First-principles data

When a Se(111) slab [Pm3̄m, #221] (12.9 Å film) is calculated with r2SCAN+D3(BJ)-ATM, the surface energy is 0.46 J/m². Experimentally, Se (P3121) has a mean surface energy of 0.291 J/m² (sessile drop).
When an IrRhAl₄(010) slab [C2/m, #12] (7.1 Å film) is calculated with r2SCAN+SOC, the density of electronic states g(E) within roughly 0.2 eV on either side of the Fermi level is 0.373 states/eV per atom.
When Cr₇Se₈ [C2/m, #12] is calculated with mBEEF, the density of electronic states g(E) within roughly 0.4 eV on either side of the Fermi level is 0.455 states/eV per atom, the spin polarization P close to the Fermi level is 9.10 % and the max. atomic spin moment ms is 3.578 μB.
We ran DFT (r2SCAN) on a Rh₂Zn₄GeSi(112̄0) slab [P6̄m2, #187] (8.1 Å film) and found that its mean nearest-neighbour distance is 2.436 Å, its vertical distance between the film's topmost and bottommost nuclei is 6.669 Å and its min. internuclear distance is 2.237 Å.
We ran DFT (PBEsol) on Zr₂PdSe₆ [C2/m, #12] and found that its E_f is -0.93 eV per atom.
When a neutral barium vacancy defect in BaCu₄Se₃ [Cmcm, #63] (32-atom cell) is calculated with DFT (PBEsol), the density of electronic states g(E) within roughly 0.4 eV on either side of the Fermi level is 0.371 states/eV per atom.
We ran HISS on the (10-10) surface of SrAu3 [R-3m] (12.1 Å film) and found that its density of electronic states g(E) within roughly 0.2 eV on either side of the Fermi level is 0.244 states/eV per atom.
We ran PET-OMAD-S+D3(BJ) (machine-learned potential) on SnS₂ [R3̄m, #166] (remark: doubtful: it relaxed to a cell whose proportions differ from the given one's by over 8%) and found that its volume per atom is 21.1 Å³/atom.
We ran HISS on an YMnC₂(112̄0) slab [P6₃/mmc, #194] (8.4 Å film) and found that its computed band gap Eg is 0.00 eV.
When a (110)-cut slab of PbSbO₂I (about 11 Å thick (on the ordered crystal's own axes)) is calculated with hybrid DFT (HSE06), the computed lowest direct band-gap energy E_dir is 3.295 eV.
When a neutral magnesium-on-silicon antisite defect (site 1 of 2) in MgSiO₃ [Imm2, #44] (30-atom cell) is calculated with DFT (r2SCAN), the mean radial displacement of the defect's first coordination shell (positive outward) is 0.158 Å and the largest displacement of a host atom is 0.221 Å.
When Mg2Y [I41/amd] is calculated with MEAM (force field), the elastic stiffness c44 is 25.16 GPa and the Voigt-Reuss-Hill Poisson ratio ν_VRH is 0.312.
When RbCuMnTeS [C2221] is calculated with DFT (r2SCAN) (remark: not the ground state), the volume per atom is 26.0 Å³/atom.
We ran hybrid DFT (HSE06) on CdSnO3 [R3c] and found that its E_f is -1.43 eV per atom.
We ran DFT (PBEsol) on a FeCo₅Ni₁₂(100) slab [Cmmm, #65] (10.4 Å film) and found that its density of electronic states g(E) within roughly 0.2 eV on either side of the Fermi level is 1.135 states/eV per atom, its spin polarization P close to the Fermi level is -76.02 % and its max. atomic spin moment ms is 2.615 μB.
When a neutral Ag vacancy in PdAu9Ag2 [P4/mmm] (24-atom cell) is calculated with DFT (r2SCAN) (remark: doubtful: the cell, or its vacuum, may be too small for this result), the mean radial displacement of the defect's first coordination shell (positive outward) is -0.039 Å.
When the (11-20) surface of Ga3AlAs4 [P3m1] (10.0 Å film) is calculated with DFT (r2SCAN), the mean nearest-neighbour distance is 2.431 Å, the vertical distance between the film's topmost and bottommost nuclei is 8.398 Å and the min. internuclear distance is 2.394 Å.
When the (10-10) surface of Cu3Sn2Bi [P63/mmc] (10.9 Å film) is calculated with DFT (PBEsol), the work function Φ is 4.32 eV.
We ran hybrid DFT (HSE06) on palladium substituting for nickel in Pt₂Ni₂GeSi [P4mm, #99] (1 in 8) and found that its substitutional energy is 0.08 eV.
We ran DFT (PBEsol) on a TaPt₂Si₃(010) slab [Pmc2₁, #26] (9.3 Å film) and found that its work function Φ is 4.12 eV.
We ran DFT (PBEsol) on MnFe₄Pt₄Ni [P4mm, #99] (remark: not the ground state) and found that its E_f is -0.15 eV per atom.
When Y₂RhZn₆ [P3̄m1, #164] is calculated with HSE12s, the computed band gap Eg is 0.00 eV.
When Co₂Ge [P4/nmm, #129] is calculated with DFT (PBEsol), the density of electronic states g(E) within roughly 0.4 eV on either side of the Fermi level is 1.116 states/eV per atom, the spin polarization P close to the Fermi level is -59.68 % and the max. atomic spin moment ms is 0.978 μB.
We ran HISS on the (100) surface of HfPd4In3 [I4/mmm] (11.6 Å film) and found that its work function Φ is 4.58 eV.
When a neutral phosphorus self-interstitial in Ga₄P₃Sb [P3m1, #156] (32-atom cell, from the pure elements) is calculated with PET-OMat-S+D3(BJ) (machine-learned potential), the E_f is 1.88 eV.
When Sc₃RuRh₂Ga₃ [P6̄2m, #189] is calculated with DFT (PBEsol), the min. optical phonon freq. at Γ (imag. as negative) is 65.72 cm⁻¹.
We ran hybrid DFT (HSE06) on Al₄SnSiTe₂ [I4̄, #82] and found that its Debye temperature from elastic wave velocities is 304.8 K.
We ran HSEsol on a Ca₂WO₅(001) slab [C2, #5] (5.4 Å film) and found that its computed lowest direct band-gap energy E_dir is 5.162 eV.
We ran MS-PBEl on a neutral lanthanum vacancy defect in Li₂LaBiSe₄ [P2/m, #10] (32-atom cell, from the pure elements) (remark: doubtful: it includes the strain energy of another functional's geometry) and found that its E_f is 7.89 eV.
We ran r2SCAN+SOC on WSi₄C₅ [R3m, #160] (remark: doubtful: the cell's symmetry or starting geometry may have kept it from a lower structure) and found that its density of electronic states g(E) within roughly 0.4 eV on either side of the Fermi level is 0.229 states/eV per atom.
We ran DFT (r2SCAN) on a SrPdCuGe₂(100) slab [I4̄m2, #119] (4.3 Å film) and found that its density of electronic states g(E) within roughly 0.2 eV on either side of the Fermi level is 0.445 states/eV per atom.
We ran HISS on Ti₅Sn₃ [P6₃/mcm, #193] and found that its density of electronic states g(E) within roughly 0.4 eV on either side of the Fermi level is 0.446 states/eV per atom.